According to r²SCAN+D4, Mg2CaI6 (C2/m) has a directionally averaged hole effective mass (harmonic mean) of 0.716 m_0. At the rVV10 level, PdTa2S4Se2 (C2/m) shows a D(E) averaged from about 0.2 eV below to about 0.2 eV above EF of 0.167 states/eV per atom, a Hill-averaged shear modulus GH of 21.65 GPa, a Young's modulus E in the Hill approximation of 55.91 GPa and a polycrystalline Poisson's ratio ν (Hill average) of 0.291. At the GW (G0W0 from r²SCAN) level, alpha-GeTe (R3m) shows a calculated band gap Eg of 0.9 eV. Measurements on GeTe (R3m) find an optical gap of 0.8 eV (crystalline, approximate absorption edge, probably Burstein-shifted above the true gap). According to rev-vdW-DF2, Ti2Te (P63/mmc) has a D(E) averaged from about 0.2 eV below to about 0.2 eV above EF of 0.788 states/eV per atom. According to r²SCAN+D3(BJ), SrCuBi (I4_1md) has a heat of formation of -0.6 eV per atom. According to r2SCAN, IrB (Cmcm) has a D_calc of 16.23 g/cm^3, an avg. NN distance rNN of 2.068 Å, a unit-cell edge length a of 3.233 Å, a b-axis length of 7.241 Å, a c-axis length of 3.551 Å and an Ir-site bond length averaged over the 7 nearest neighbours of 2.340 Å. At the GLLB-SC level, hafnium zirconate (HfZrO4) (Cmmm) (at a pressure of 3 GPa) shows a calculated minimum direct band gap of 6.725 eV. At the DD-PBE0 level, MgHgS2 (R-3m) shows a calculated minimum direct band gap of 3.062 eV. At the HSE06 level, Ga4PBi2Sb (R3m) shows a D(E) averaged from about 0.2 eV below to about 0.2 eV above EF of 0.049 states/eV per atom. According to HSE06, Na2UO4 (I4/mmm) has a calculated minimum direct band gap of 4.313 eV. According to r²SCAN-L, Cd4Pd2GaAl (P-6m2) has a D(E) averaged from about 0.2 eV below to about 0.2 eV above EF of 0.227 states/eV per atom. According to r2SCAN, Ag2CdGeSe2Te2 (C2) has a minimum optical phonon frequency ω_min at the Γ point (imaginary modes negative) of 27.81 cm-1. According to PBEsol, NbRh2Pt (P4/mmm) (remark: without LO-TO splitting) has a highest-frequency Γ mode without LO–TO splitting of 213 cm-1. According to PET-OMat-S (machine-learned potential), B5NAs4 (Imm2) has a heat of formation of 0.0 eV per atom. According to r2SCAN, BaPb3S4 (Cmmm) (+1.6% uniaxial deformation along [010]) has a minimum optical phonon frequency ω_min at the Γ point (imaginary modes negative) of -91.63 cm-1. At the PBEsol+SOC level, ZrPtNiZn (I-4m2) shows a D(E) averaged from about 0.2 eV below to about 0.2 eV above EF of 0.643 states/eV per atom. At the r2SCAN level, TiCuAl2 (P4mm) shows a B0 of 121 GPa. According to WC, Ba2ZnAu (P3m1) (remark: doubtful) has a ⟨vF⟩ of 2.663 10⁵ m/s. At the r2SCAN level, Co2FeAl (Fm-3m) (-3% biaxial strain in the (001) plane) (remark: without LO-TO splitting) shows a highest-frequency Γ mode without LO–TO splitting of 382 cm-1. At the r²SCAN-L level, Co2Zn2Si (P-3m1) shows a D(E) averaged from about 0.2 eV below to about 0.2 eV above EF of 0.590 states/eV per atom. According to PBEsol, Sb3Al2P3As2 (Imm2) has a volume per atom of 26 Å^3/atom. At the vdW-DF2 level, Rb2YScS4 (P2/m) shows a B0 of 45 GPa. According to HSE06, Ba3PCl3 (Pm-3m) has a calculated band gap Eg of 1.5 eV. At the r2SCAN level, AlBP2 (Pmn21) (+1.5% uniaxial strain along [100]) shows a volume per atom of 16 Å^3/atom. According to PET-OMat-S (machine-learned potential), CsScC2S6 (R-3) has a Hill-averaged shear modulus GH of 7.96 GPa, a Young's modulus E in the Hill approximation of 21.21 GPa, a single-crystal elastic constant C11 of 42.21 GPa, a single-crystal elastic constant C12 of 13.06 GPa, a single-crystal elastic constant C13 of 14.53 GPa and a single-crystal elastic constant C33 of 25.96 GPa. According to r2SCAN, Ba4CaSe5 (R-3m) (under +1.12% shear between [0001] and [1-100]) has a minimum optical phonon frequency ω_min at the Γ point (imaginary modes negative) of 40.52 cm-1. At the HSE06 level, ZrPt2S2Se4 (C2/m) (remark: doubtful: it includes the strain energy of another functional's geometry) shows a heat of formation of -0.8 eV per atom. At the r2SCAN level, FrK4Br5 (Immm) (+2.4% uniaxial strain along [010]) shows an ε(0) of 7. At the HSE06 level, Sr2MnSnO6 (I4/m) (+2.4% equibiaxial strain in (001)) shows an εzz (z normal to the (001) plane) of -1.559 %. At the LDA level, SnGe (P3m1) (at 4.5 GPa) shows a D(E) averaged from about 0.2 eV below to about 0.2 eV above EF of 0.117 states/eV per atom. At the HSE06 level, Ir2CuZn4 (Cmmm) shows a calculated band gap Eg of 0.0 eV. According to r2SCAN, Ag2AlGaO4 (P-6m2) ((2,2) superlattice) (remark: doubtful) has a directionally averaged hole effective mass (harmonic mean) of 1.300 m_0.